Computed values

| Crystal | Space group | System | Functional | Result | lab value |
|---|---|---|---|---|---|
| Au2Sn2O3 | P1 | - | r2SCAN+rVV10 | density 11.05 g/cm^3; decomposition energy ΔEd (compound minus competing phases) 45 meV/atom; cohesive energy 4.53 eV/atom; density of states at the Fermi level 0.11 per eV per atom | - |
| Cr2GaN MAX phase | - | - | r2SCAN | density 6.70 g/cm^3; decomposition energy ΔEd (compound minus competing phases) 33 meV/atom; cohesive energy 4.11 eV/atom; density of states at the Fermi level 0.48 per eV per atom | density 6.82 g/cm³ (hexagonal, calculated from lattice parameters) |
| corundum-type Mg4Ta2O9 | P-3c1 | - | r2SCAN | density 6.20 g/cm^3; decomposition energy ΔEd (compound minus competing phases) -24 meV/atom; cohesive energy 6.32 eV/atom | - |
| tetragonal GeO4Sn2 | I4/mcm | - | r2SCAN+rVV10 | density 5.92 g/cm^3; decomposition energy ΔEd (compound minus competing phases) 304 meV/atom; cohesive energy 4.57 eV/atom | - |
| trigonal Cu3LaSb2 | P-3m1 | - | r2SCAN+rVV10 | density 7.93 g/cm^3; decomposition energy ΔEd (compound minus competing phases) 123 meV/atom; cohesive energy 4.14 eV/atom; density of states at the Fermi level 0.09 per eV per atom | - |
| LaAuS | P63/mmc | - | r2SCAN+rVV10 | density 8.96 g/cm^3; decomposition energy ΔEd (compound minus competing phases) 160 meV/atom; cohesive energy 5.29 eV/atom; density of states at the Fermi level 0.17 per eV per atom | - |
| Ca3GeS5 | Pnma | - | r2SCAN | density 2.82 g/cm^3; cohesive energy 4.45 eV/atom | - |
| monoclinic Se2SnZn | P2_1/m | - | r2SCAN+rVV10 | density 5.69 g/cm^3; decomposition energy ΔEd (compound minus competing phases) 24 meV/atom; cohesive energy 3.27 eV/atom | - |
| zincblende CaTe | - | - | r2SCAN+rVV10 | density 3.19 g/cm^3; cohesive energy 3.96 eV/atom | CaTe (B1, Fm-3m): density 4.33 g/cm³; CaTe (Fm-3m): cohesive energy 662 kJ/mol (heats of formation) |
| trigonal Fe2MnO4 | P3m1 | - | r2SCAN+U+rVV10 | density 4.70 g/cm^3; decomposition energy ΔEd (compound minus competing phases) 120 meV/atom | Fe2MnO4 (spinel, Fd-3m): density 5 g/cm³ (293 K) |
| HfN | P63/mmc | - | r2SCAN | density 13.76 g/cm^3; decomposition energy ΔEd (compound minus competing phases) 52 meV/atom; cohesive energy 7.44 eV/atom; density of states at the Fermi level 0.22 per eV per atom | HfN (NaCl type, Fm-3m): cohesive energy 8.03 eV per atom; HfN (cubic, Fm-3m): density 13.84 g/cm³ (theoretical) |
| RuRe2O6 | P21/c | - | r2SCAN | density 9.83 g/cm^3; decomposition energy ΔEd (compound minus competing phases) 90 meV/atom; cohesive energy 5.75 eV/atom; density of states at the Fermi level 0.40 per eV per atom | - |
| hexagonal In2S5Si | P6_3/mmc | - | r2SCAN+rVV10 | density 4.02 g/cm^3; decomposition energy ΔEd (compound minus competing phases) 252 meV/atom; cohesive energy 3.70 eV/atom | - |
| orthorhombic N4TaTbTi | Pnma | - | r2SCAN | density 9.11 g/cm^3; decomposition energy ΔEd (compound minus competing phases) 33 meV/atom | - |
| hexagonal NZr | P6_3/mmc | non-spin-polarized | r2SCAN | density 7.12 g/cm^3; cohesive energy 7.05 eV/atom; density of states at the Fermi level 0.198 per eV per atom | NZr (Fm-3m): cohesive energy 335 kcal/mol; NZr (cubic, Fm-3m): density 7.09 g/cm³ (298 K) |
| tetragonal CuNiV2 | I4/mmm | - | r2SCAN | density 7.70 g/cm^3; decomposition energy ΔEd (compound minus competing phases) 107 meV/atom; cohesive energy 4.50 eV/atom; density of states at the Fermi level 0.85 per eV per atom | - |